Calculated properties

Q: What does rev-vdW-DF2 give for a neutral C vacancy (site 2 of 2) in Zr₅NbC₆ (space group C2/m) (36 atoms per supercell)?
A: The average DOS within approximately ±0.4 eV of the Fermi level is 0.227 states/eV per atom.

Task: estimate the GGA-PBEsol result for substitutional Pd on the Si site in D03 trimanganese silicide (1 in every 8 substituted) (remark: doubtful).
Answer: average DOS within approximately ±0.4 eV of the Fermi level 0.986 states/eV per atom, DOS spin polarization near EF 63.68 %, cell spin magnetic moment 5.068 Bohr magnetons and maximum spin magnetic moment on a single atom 2.186 Bohr magnetons

Q: What does r²SCAN give for Pb substituting for Nb (site 2 of 2) in monoclinic Nb6C5 (space group C2/m) (1 in 18)?
A: The average DOS within approximately ±0.4 eV of the Fermi level is 0.347 states/eV per atom.

Task: estimate the HSE06 result for the neutral O interstitial in Sc₃SiC (space group Pm3̄m) (40 atoms per supercell) (remark: doubtful: the cells may differ in a second way, such as a distortion that only some of them made, so their differences needn't come from the stated change).
Answer: average DOS within approximately ±0.4 eV of the Fermi level 0.401 states/eV per atom

Q: What does r2SCAN+D3(BJ)-ATM give for Nb₁₃Rh₃ (space group Amm2)?
A: The average DOS within approximately ±0.4 eV of the Fermi level is 0.798 states/eV per atom.

Task: estimate the LDA result for Ca₂PdAl₃ (space group R3̄m).
Answer: average DOS within approximately ±0.4 eV of the Fermi level 0.493 states/eV per atom

Task: estimate the r²SCAN result for substitutional Ag on the Cu site (site 3 of 3) in Sr₅Cu₃ (space group Fmmm) (1 in every 12 substituted).
Answer: average DOS within approximately ±0.4 eV of the Fermi level 0.669 states/eV per atom

Task: estimate the LDA result for the neutral O interstitial in Ca₂Ir₄NiP₃ (space group P4̄m2) (30 atoms per supercell).
Answer: average DOS within approximately ±0.4 eV of the Fermi level 0.559 states/eV per atom

Q: What does GGA-PBEsol give for substitutional Si on the Sb site (site 1 of 2) in CsRbCd₂Sb₂ (space group P4mm) (1 in every 8 substituted)?
A: The average DOS within approximately ±0.4 eV of the Fermi level is 0.253 states/eV per atom.

Task: estimate the GGA-PBEsol result for a neutral Al-on-Ni antisite defect in MgRuNiAl (space group F4̄3m) (32 atoms per supercell).
Answer: average DOS within approximately ±0.4 eV of the Fermi level 0.344 states/eV per atom

Task: estimate the r²SCAN result for a neutral Sb vacancy in NpSbSe (space group P4/nmm) (24 atoms per supercell).
Answer: average DOS within approximately ±0.4 eV of the Fermi level 0.521 states/eV per atom, DOS spin polarization near EF 70.92 %, cell spin magnetic moment 30.7 Bohr magnetons and maximum spin magnetic moment on a single atom 3.827 Bohr magnetons

Task: estimate the r2SCAN+rVV10 result for InB₄N₄P (space group R3m).
Answer: average DOS within approximately ±0.4 eV of the Fermi level 0.127 states/eV per atom

Task: estimate the GGA-PBEsol result for hafnium indium carbide MAX phase (space group P6₃/mmc).
Answer: average DOS within approximately ±0.4 eV of the Fermi level 0.279 states/eV per atom

Q: What does r²SCAN give for substitutional Fe on the Sn site in Sc₂TiSnN (space group P4/mmm) (Fe doping level: 25%)?
A: The average DOS within approximately ±0.4 eV of the Fermi level is 0.601 states/eV per atom.

Task: estimate the AM05 result for a neutral Na-on-Cd antisite defect in Na₆CdGe₂ (space group C2/m) (36 atoms per supercell) (remark: doubtful).
Answer: average DOS within approximately ±0.4 eV of the Fermi level 0.274 states/eV per atom

Q: What does r2SCAN+rVV10 give for substitutional Fe on the Mo site in NbMoCo₆ (space group Pmm2) (1 in every 4 substituted)?
A: The average DOS within approximately ±0.4 eV of the Fermi level is 0.839 states/eV per atom, the DOS spin polarization near EF is -40.43 %, the cell spin magnetic moment is 30.19 Bohr magnetons and the maximum spin magnetic moment on a single atom is 3.059 Bohr magnetons.

Q: What does HSE06 give for Zr4ZnGa (space group P4/mcc)?
A: The average DOS within approximately ±0.4 eV of the Fermi level is 0.899 states/eV per atom.

Task: estimate the rev-vdW-DF2 result for a neutral C vacancy in HfZr₃CN₃ (space group P4mm) (32 atoms per supercell).
Answer: average DOS within approximately ±0.4 eV of the Fermi level 0.309 states/eV per atom

Q: What does GGA-PBEsol give for Sc₄AsTe₄ (space group C2/m)?
A: The average DOS within approximately ±0.4 eV of the Fermi level is 0.331 states/eV per atom.

Q: What does GGA-PBEsol give for a neutral Sc vacancy in Sc₃RuRh₂Ga₃ (space group P6̄2m) (27 atoms per supercell)?
A: The average DOS within approximately ±0.4 eV of the Fermi level is 0.672 states/eV per atom.

Task: estimate the GGA-PBEsol result for BaFe₂Al₉ (space group P6/mmm).
Answer: average DOS within approximately ±0.4 eV of the Fermi level 0.588 states/eV per atom

Task: estimate the r²SCAN result for Y₂Rh₃Ge (space group R3̄m).
Answer: average DOS within approximately ±0.4 eV of the Fermi level 0.505 states/eV per atom

Q: What does BLYP+U+SOC give for EuZn₂SiGe (space group Cmcm)?
A: The average DOS within approximately ±0.4 eV of the Fermi level is 0.282 states/eV per atom, the maximum spin magnetic moment on a single atom is 6.699 Bohr magnetons and the maximum absolute m_orb over all atomic sites is 0.032 Bohr magnetons.

Task: estimate the HSE12 result for a neutral Sb vacancy (site 1 of 2) in In5As2Sb3 (space group C2/m) (30-atom cell).
Answer: average DOS within approximately ±0.4 eV of the Fermi level 0.344 states/eV per atom